First-principles data

r2SCAN meta-GGA predicts that O7Rb2U2 (space group No. 14) has a magnetization M of 0.00 μB/atom.
r2SCAN+rVV10 predicts that F3NbO (space group No. 63) has a magnetization M of 0.00 μB/atom.
DFT (PBE) predicts that BBaNaO3 (space group No. 12) has a magnetization M of 0.00 μB/atom.
r2SCAN meta-GGA predicts that SrBeF4 (space group P21/c) has a magnetization M of 0.00 μB/atom.
r2SCAN meta-GGA predicts that O2Pb3Se (space group No. 12) has a magnetization M of 0.00 μB/atom.
r2SCAN+rVV10 predicts that B2KNbO6 (space group No. 148) has a magnetization M of 0.00 μB/atom.
r2SCAN meta-GGA predicts that AlIrSi (space group No. 216) has a magnetization M of 0.00 μB/atom.
r2SCAN meta-GGA predicts that K2Pt3Tl5 (space group No. 191) has a magnetization M of 0.00 μB/atom.
vdW-DF-cx gives BaFH (space group No. 62) a magnetization M of 0.00 μB/atom.
r2SCAN meta-GGA predicts that BrEu2O2 (space group No. 139) (remark: the magnetic order is undecided) has a magnetization M of 2.60 μB/atom.
r2SCAN+rVV10 predicts that AuNTeTh (space group No. 129) has a magnetization M of 0.00 μB/atom.
r2SCAN meta-GGA predicts that Ca2Ge4Mg4Nd (space group No. 71) (remark: 4f moments left out) has a magnetization M of 0.00 μB/atom.
optB86b-vdW gives InSnF3 (space group Pnma) a magnetization M of 0.00 μB/atom.
r2SCAN meta-GGA predicts that GaN has a magnetization M of 0.00 μB/atom.
r2SCAN meta-GGA gives ZrVP (space group Pnma) a magnetization M of 0.00 μB/atom.
r2SCAN meta-GGA predicts that Co2Ni4Zn3 (space group No. 10) has a magnetization M of 0.00 μB/atom.
r2SCAN meta-GGA predicts that Cu4Ge4Zr3 (space group No. 71) has a magnetization M of 0.00 μB/atom.
r2SCAN meta-GGA predicts that BrEu2N (space group No. 166) (remark: the magnetic order is undecided) has a magnetization M of 3.50 μB/atom.
r2SCAN meta-GGA gives GdO3Rb3 (space group No. 12) a magnetization M of 0.00 μB/atom.
r2SCAN meta-GGA predicts that Ir2KSb2 (space group No. 139) has a magnetization M of 0.00 μB/atom.
r2SCAN meta-GGA gives α-AlNaO2 a magnetization M of 0.00 μB/atom.
r2SCAN meta-GGA predicts that ReIr (space group Pmma) has a magnetization M of 0.00 μB/atom.
r2SCAN meta-GGA gives KPbBiF6 (space group P-6) a magnetization M of 0.00 μB/atom.
r2SCAN+rVV10 predicts that Pb4Pd3 (space group No. 164) has a magnetization M of 0.00 μB/atom.